DFT results

| Compound | System | Functional | Remark | Thermodynamic charge-state transition energy (+1/0) from the top of the silicon valence band [eV] |
|---|---|---|---|---|
| H interstitial near the SiO2–Si(110) interface | site in a-SiO2 at 5.2 Å from interface no. 2, bound to 1 O in the +1 state and to 1 Si in the -1 state | DFT (r2SCAN) | one site in one model; one charge is only metastable; a lower state of another sort isn't counted; the same calculation in HSE06 missed its lab check | 1.27 |